Formula & Space group & Case & Theory & Remark & Defect formation enthalpy ΔH$_{f}$ [eV] \\
\hline
Nb$_{10}$Si$_{7}$ & P$\bar{3}$1m & neutral Nb vacancy ($\mathrm{V_{Nb}}$) (site 2 of 3), Nb-rich limit, 34-atom supercell & r2SCAN & - & 2.42 \\
CsYIn$_{2}$Br$_{6}$ & R3 & neutral In vacancy ($\mathrm{V_{In}}$) (site 2 of 2), 30-atom simulation cell, with respect to the elemental phases & r2SCAN & - & 0.50 \\
BaNi$_{4}$Ga$_{6}$ & P$\bar{6}$m2 & neutral Ga vacancy ($\mathrm{V_{Ga}}$) (12-fold site), 33-atom simulation cell, with respect to the elemental phases & PBEsol & - & 1.69 \\
Pb4Sn3S5Se2 & Cm & neutral Li interstitial, 42-atom cell, from the pure elements & PET-MAD-S 1.6 (machine-learned potential) & - & -0.91 \\
CaIn$_{6}$Ga & P4/mmm & neutral B interstitial defect ($\mathrm{B_{i}}$), 32-atom simulation cell, with respect to the elemental phases & r2SCAN & - & 1.63 \\
Li5AlS4 & P21/m & neutral Al interstitial, 40-atom cell, from the pure elements & PBEsol & - & 4.31 \\
Zr2AlN & R-3m & neutral Zr vacancy, 52-atom cell, from the pure elements & r2SCAN+SOC & doubtful & 2.97 \\
BeZnSeTe & Pmm2 & neutral antisite Be on the Te sublattice ($\mathrm{Be_{Te}}$), 32-atom simulation cell, with respect to the elemental phases & HSE06 & - & 4.59 \\